Simulation summary

## Cu (No. 225), Cr_Cu at the 1/2⟨110⟩ edge dislocation, b = 1/2⟨110⟩, line direction ⟨112⟩, slip plane (111), defect spacing of 8.7 Å along the line
RPBE on PBEsol geometries results
remark: the same calculation in r2SCAN missed its lab check
binding energy to the dislocation (positive = attractive): 0.12 eV

## Li4La3Ge4 (Immm), r2SCAN structure, axes a < b < c
PBEsol results
⟨v_F⟩: 4.16 ×10⁵ m/s

## amorphous In-Ga-Zn oxide (In:Ga:Zn = 10:1:1), In atom (bonded to 6 O; to 5 O without the defect; 3.52 Å from the defect) at interstitial H (charge -1; as H on metal; nearest metals In at 1.8 Å, In at 1.9 Å, Ga at 3.1 Å, Ga at 3.3 Å and In at 3.3 Å)
LAK on r2SCAN geometries results
remark: such values missed their lab check, which had only other elements; a learned potential made the glass; usually not the lowest form at this charge; includes a lasting rearrangement of the glass
¹¹⁵In nuclear quadrupole coupling constant (C_Q): -103 MHz

## low-density a-InGaZnO4 model with ρ = 4.75 g·cm⁻³, Ga atom (bonded to 5 O; 2.62 Å from the defect) at an O vacancy (charge 0; the missing O was bonded to 3 In and 1 Ga; nearest metals In at 1.6 Å, In at 2.2 Å, In at 2.5 Å, Ga at 2.6 Å and Zn at 3.4 Å)
r²SCAN results
remark: such values missed their lab check; a learned potential made the glass
quadrupole interaction constant C_Q of the ⁷¹Ga nucleus: -25.1 MHz
asymmetry parameter of the nuclear quadrupole interaction: 0.60

## elementary step *NO → *N + *O on the Al-terminated (110) surface of Al3Ti
RPBE//rev-vdW-DF2 results
forward activation barrier from the adsorbed reactant: 0.09 eV

## reaction H2O + Ga(OH)2(SbH2)(H2O) → Ga(OH)3(H2O) + SbH3 in aqueous solution, un-ionized molecules at 1 M in pure water, without explicit solvation
r2SCAN-D4/SMD//B3LYP-D4 results
remark: checked against only a few measurements
reaction Gibbs energy Δ_rG at 25 °C: 0.5 kJ/mol

## the gas-phase reaction WCl6 → WCl5 + Cl
a collision-limit estimate on PBE0-D3(BJ) results
remark: not checked against measurements; spin-orbit coupling is treated only roughly
log10 k_∞ (s⁻¹), upper bound, 200 °C: -5.5
log10 k_∞ (s⁻¹), upper bound, 300 °C: -1.5
log10 k_∞ (s⁻¹), upper bound, 400 °C: 1.4

## Ru(EtCp)2 adsorbed on amorphous Al2O3 with 7.2 OH per nm², coverage 0.45 per nm², intact
r2SCAN+rVV10 results
remark: one small patch, and a learned potential made the glass; the surface is metastable, as it has a lower form
closest nonbonded contact between adsorbate Ru and surface H: 2.56 Å
largest change in d(Ru–C) from the free to the adsorbed molecule: 0.029 Å

## the reaction HCl* → Cl* + H* on Si-terminated tetragonal MoSi2(112) precovered with 14.5 O per nm², 1.24 nm² cell
harmonic transition-state theory on r2SCAN+rVV10//rev-vdW-DF2 results
remark: the same calculation in rev-vdW-DF2 missed its lab check on clean surfaces' barriers; the layer has a lower arrangement that the search missed; the surface itself rearranges; the layer rearranges into a higher form than its reference, and a lower one may exist; may include a further rebuilding of the surface
log10 of the unblocked reaction probability per gas-surface encounter at 300 °C (no blocking by the layer): -5.7

## BH decomposition (BH* → B* + H*) over O-modified Mo(110) with 8.0 O adatoms per nm², lateral cell area: 1.12 nm²
rev-vdW-DF2 results
remark: the barrier may be too high, as the path starts above the reactants' lowest state
B-H separation at the saddle point for the dissociating bond: 1.73 Å
modulus of the imaginary harmonic frequency of the transition structure on a rigid slab: 660 1/cm
total net Bader charge of the adsorbed species in the TS geometry: -1.00 e
change in forward activation energy on including zero-point energy: -0.05 eV

## Si-I, gallium on a lattice site, -1 charge state, 1 × 10²⁰ defects per cm³, at 300 K within the relaxation time approximation, excluding scattering by free carriers
PBEsol (partly with r2SCAN force constants) + T-matrix and Boltzmann transport results
remark: the same calculation in r2SCAN missed its lab check on dopants that give free carriers
phonon frequency at 50% thermal conductivity accumulation: 1.6 THz
phonon mean free path ℓ at which the normalised accumulated κ is 50%: 1400 nm

## isolated Cs⁰–Bi⁰ atom pair, Φ = V/V_C, with V_C the bare-nucleus Coulomb repulsion, lowest electronic state found
scalar-relativistic r2SCAN results
remark: not checked against measurements
Coulomb screening factor for atoms 0.4 Å apart: 0.0580
Coulomb screening factor for atoms 0.45 Å apart: 0.0460
Coulomb screening factor for atoms 0.5 Å apart: 0.0373
Coulomb screening factor for atoms 0.6 Å apart: 0.0250
Coulomb screening factor for atoms 0.7 Å apart: 0.0171
Coulomb screening factor for atoms 0.8 Å apart: 0.0121

## hydrogenated amorphous silicon carbon nitride (SiCN:H) with 39 at.% H (model composition Si36N22C28H54), reaction Si-CH3 + HF → Si-F + CH4 of one molecule with one Si-CH3 bond, attack at the Si of one SiN2C2 unit, 1.87 Å bond taken as typical, leaving C attached to 3 H and 1 Si at 107°, 111° and 115° to this bond
transition-state theory on r2SCAN+rVV10 results
remark: not checked against measurements; the glass is a bond-switching model; may be several orders of magnitude too high; no tunnelling or back reaction
common logarithm of the rate constant in s⁻¹ at T = 25 °C, given a molecule neighboring the bond: -6.2
base-10 logarithm of the per-bond reaction rate in s⁻¹ under equilibrium with the gas phase (p = 1 bar, T = 25 °C): -18.9

## m-HfO2, nickel substituting for hafnium, total magnetization (μB): 2 for q = +2, 1 for q = +1
r²SCAN results
remark: the same atoms are lower as another defect; one charge would lose its carrier to a band; the host also self-traps holes; from an extrapolated curve; such barriers missed their lab check, and real ones can be far lower
hole capture barrier E_b (classical, CCD, initial charge state q = +1): 0.28 eV
nonradiative hole capture barrier in the Marcus approximation, charge state +1 before capture: 0.28 eV

## an isolated pair of neutral C and Lu atoms, lowest electronic state found, relative to the separate atoms
scalar-relativistic Hartree-Fock results
remark: not checked against measurements
energy relative to the separated atoms at R = 0.2 Å: 6865.2 eV
energy relative to the separated atoms at R = 0.25 Å: 4159.6 eV
energy relative to the separated atoms at R = 0.3 Å: 2704.6 eV
energy relative to the separated atoms at R = 0.35 Å: 1827.2 eV
energy relative to the separated atoms at R = 0.4 Å: 1263.7 eV
energy relative to the separated atoms at R = 0.45 Å: 895.2 eV

## layered hexagonal (held flat) GaN with Lu on 8.33% of the cation sites, clamped to the wurtzite phase's (0001) plane at +3% biaxial strain, one quasi-random Ga44Lu4N48 cell
LDA results
remark: not checked against measurements
total energy difference with respect to the wurtzite-phase film: 368.6 meV per formula unit

## amorphous Ga-Zn mixed oxide with a molar Ga-to-Zn ratio of 5:1, O atom (neighbours Ga at 1.89 Å (which has 3 O), Ga at 1.95 Å (4 O), Ga at 1.97 Å (6 O), Zn at 2.04 Å (4 O); 2.46 Å from the defect) at an O vacancy (charge +1; the missing O was bonded to 3 Ga and 1 Zn; nearest metals Ga at 1.7 Å, Ga at 2.1 Å, Ga at 2.1 Å, Zn at 2.7 Å and Ga at 3.5 Å)
HSE06 on r2SCAN geometries results
remark: a learned potential made the glass; this form is never the stable one in HSE06
atomic s spin population ρ_s in the PAW sphere: 0.006 electrons
p-orbital spin population in the atom's PAW sphere: 0.049 electrons

## amorphous oxide with a metal composition of In:Ga:Zn = 5:1:3, In atom (bonded to 5 O at 1.99 to 2.30 Å), quenched, defect-free, sample ID 3
r2SCAN with semicore states results
remark: such values missed their lab check, which had only other elements; a learned potential made the glass
¹¹⁵In nuclear quadrupole coupling constant (C_Q): 161 MHz

## H2O on Ru(0001) with every fcc hollow filled by H, not dissociated, surface concentration 0.99E14 cm-2
r2SCAN+rVV10 results
closest nonbonded contact between adsorbate O and surface Ru: 3.27 Å
largest change in d(O–H) from the free to the adsorbed molecule: 0.002 Å

## amorphous sp² network of BN, one Kr atom, one cell's bottleneck, 7 B/7 N ring, center 1.55 Å from nearest undisplaced glass atom, min. contact Kr–B 2.43 Å
r2SCAN+rVV10 results
remark: not checked against measurements; the glass is a bond-switching model; bonds of the glass change
percolation barrier for permeation through the glass, measured from the free gas: 4.69 eV
E_TS − E_min for diffusion (TS: highest point of the easiest path through the glass, min: lowest-energy site): 4.96 eV
ΔZPE (permeation barrier): 0.03 eV

## amorphous oxide with a metal composition of In:Ga:Zn = 1:1:4, O atom (neighbours Ga at 1.85 Å (which has 3 O), Ga at 1.86 Å (4 O), Zn at 2.01 Å (4 O); 3.22 Å from the defect) at an O vacancy holding one H (charge 0; as H on metal; the missing O was bonded to 1 Ga and 2 Zn; nearest metals Ga at 1.8 Å, Zn at 1.9 Å, Zn at 2.1 Å, Zn at 3.2 Å and Zn at 3.2 Å)
LAK on r2SCAN geometries results
remark: a learned potential made the glass; this form is never the stable one in HSE06
atomic s spin population ρ_s in the PAW sphere: 0.005 electrons
p-orbital spin population in the atom's PAW sphere: 0.074 electrons

## glassy Si3N4, reaction Si-N + NH3 → Si-NH2 + H-N of one molecule with one Si-N bond, one bond chosen for a low-lying TS, d(Si–N) = 1.8 Å, ∠Si–N–Si = 114° and 115° from this bond, 4 N on the attacked Si, 3 Si on the leaving N
rev-vdW-DF2 on r2SCAN+rVV10 geometries results
remark: barely checked against measurements; a learned potential made the glass; other bonds change too; probably about 0.2 eV too low, to judge by coupled cluster on molecules; includes the molecule's move from another atom, where it may react more easily; the attacked bond doesn't fully break
barrier to reaction from the molecule's energetically most favourable state beside the bond: 1.60 eV

## methylated amorphous SiO2 with 2.8 × 10¹⁴ Si-CH3/cm² and 1.4 × 10¹⁴ OH/cm² (SiOCH model), reaction OH* + PhSH → SPh* + H2O (PhSH = benzenethiol), slab cell with a surface area of 1.45 nm²
r2SCAN+rVV10 results
remark: one patch of a glass that a learned potential made; the slab may have a lower form
Bader charge of the reacting Si atom at the transition state: 3.27 e
Bader charge of the reacting O atom at the transition state: -1.34 e
Bader charge of the reacting S atom at the transition state: -0.47 e
Bader charge of the reacting H atom at the transition state: 0.55 e

## metathesis reaction SiBr4 + SiH2Cl2 → SiBr3Cl + SiH2BrCl in the gas phase
transition-state theory with Eckart tunneling on PW6B95-D3(BJ)//ωB97X-D3(BJ) results
remark: not checked against measurements
log10 k_HPL at 100 °C (k in cm³/molecule/s): -38.7
log10 k_HPL at 200 °C (k in cm³/molecule/s): -33.5
log10 k_HPL at 300 °C (k in cm³/molecule/s): -30.1
log10 k_HPL at 400 °C (k in cm³/molecule/s): -27.7